Calculated properties

With harmonic transition-state theory on r2SCAN+rVV10//rev-vdW-DF2, we obtain for the reaction Si2Cl6* → SiCl2SiCl3* + Cl* on Si-terminated NbSi2(10-12) precovered with 5.2 Br per nm² (1.53 nm² cell) (remark: the same calculation in rev-vdW-DF2 missed its lab check on clean surfaces' barriers; the surface itself rearranges; DFT didn't follow the whole path; may be too fast, as any rise to the separated fragments isn't counted) a log10 of the forward rate constant in s⁻¹ at 200 °C of 0.6, a log10 of the forward rate constant in s⁻¹ at 300 °C of 2.6 and a log10 of the forward rate constant in s⁻¹ at 400 °C of 4.0.
With harmonic transition-state theory on rev-vdW-DF2, we obtain for the reaction Ru(CH2CHCH2)2(cod)* → Ru(CH2CHCH2)2* + cod* on Ru(0001) precovered with 10.1 H per nm² (1.59 nm² cell, cod: 1,5-cyclooctadiene) (remark: this method missed its lab check on clean surfaces' barriers; the search may have missed a lower arrangement of the layer; DFT didn't follow the whole path; may be too fast, as any rise to the separated fragments isn't counted) a log10 of the forward rate constant in s⁻¹ at 200 °C of -3.3, a log10 of the forward rate constant in s⁻¹ at 300 °C of -0.2, a log10 of the forward rate constant in s⁻¹ at 400 °C of 1.9 and a log10 of the reactive uptake coefficient at 300 °C, excluding site blocking by the layer of -6.4.
With harmonic transition-state theory on rev-vdW-DF2, we obtain for CH₂CHNCH* → CHCHNCH* + H* on the Al-terminated NiAl(100) surface (remark: this method missed its lab check on barriers) a log10 of the forward rate constant in s⁻¹ at 200 °C of 7.1, a log10 of the forward rate constant in s⁻¹ at 300 °C of 8.2, a log10 of the forward rate constant in s⁻¹ at 400 °C of 9.0 and a lg(k_rev/s⁻¹) at 300 °C, site-normalised, unit coverages of 4.0.
Calculations on the dissociation of adsorbed Ir(acac)3 into adsorbed Ir(CH₃C(O)CHC(CH₂)O)(acac)2 and adsorbed H on Ir(100) (acac: acetylacetonate) with harmonic transition-state theory on optB88-vdW//rev-vdW-DF2 (remark: the same calculation in rev-vdW-DF2 missed its lab check on barriers) yield a log10 of the forward rate constant in s⁻¹ at 200 °C of 6.2, a log10 of the forward rate constant in s⁻¹ at 300 °C of 7.4, a log10 of the forward rate constant in s⁻¹ at 400 °C of 8.2, a lg(k_rev/s⁻¹) at 300 °C, site-normalised, unit coverages of -5.7 and a common logarithm of the reaction probability per molecule striking the surface from the gas at 300 °C of 0.0.
Calculations on the reaction SiH3CH3* → CH3* + SiH3* on Co/Si-terminated CoSi(100) precovered with 2.6 acac per nm² (1.56 nm² cell, acac: acetylacetonate) with harmonic transition-state theory on RPBE//rev-vdW-DF2 (remark: no saddle, and the path may rise further; the reactant is unbound in this method, so this means little) yield a log10 of the forward rate constant in s⁻¹ at 200 °C of -5.1, a log10 of the forward rate constant in s⁻¹ at 300 °C of -2.5 and a log10 of the forward rate constant in s⁻¹ at 400 °C of -0.6.
With harmonic transition-state theory on r2SCAN+rVV10//rev-vdW-DF2, we obtain for the reaction NH₃* + Cl* → NH₂* + HCl* on Mo(321) precovered with 7.2 Cl per nm² (1.11 nm² cell) (remark: the same calculation in rev-vdW-DF2 missed its lab check on clean surfaces' barriers; the barrier may be too high, as the path starts above the reactants' lowest state; the layer rearranges into a higher form than its reference, and a lower one may exist) a lg(kf/s⁻¹) at 200 °C, site-normalised, unit coverages of -7.9, a lg(kf/s⁻¹) at 300 °C, site-normalised, unit coverages of -4.3, a lg(kf/s⁻¹) at 400 °C, site-normalised, unit coverages of -1.8 and a lg(k_rev/s⁻¹) at 300 °C, site-normalised, unit coverages of 6.1.
Calculations on the reaction Ru(chd)(CO)3* → Ru(cyclo[CH2CHCHCHCHCH])(CO)3* + H* on Al-terminated RuAl(100) precovered with 14.9 Al per nm² (1.61 nm² cell, chd: 1,3-cyclohexadiene) with harmonic transition-state theory on RPBE//rev-vdW-DF2 (remark: the surface itself rearranges; the layer is metastable; may be too fast, as any rise to the separated fragments isn't counted; the reactant is unbound in this method, so this means little) yield a log10 of the forward rate constant in s⁻¹ at 200 °C of -3.3, a log10 of the forward rate constant in s⁻¹ at 300 °C of -0.3 and a log10 of the forward rate constant in s⁻¹ at 400 °C of 1.8.
With harmonic transition-state theory on r2SCAN+rVV10//rev-vdW-DF2, we obtain for the reaction Cu(P(CH3)3)(Cp)* → Cu(Cp)* + P(CH3)3* on Al/Cu-terminated η2-CuAl(001) (axes b < c < a) (remark: the same calculation in rev-vdW-DF2 missed its lab check on barriers) a log10 of the forward rate constant in s⁻¹ at 200 °C of 10.8, a log10 of the forward rate constant in s⁻¹ at 300 °C of 11.1, a log10 of the forward rate constant in s⁻¹ at 400 °C of 11.3, a lg(k_rev/s⁻¹) at 300 °C, site-normalised, unit coverages of 4.4 and a common logarithm of the reaction probability per molecule striking the surface from the gas at 300 °C of 0.0.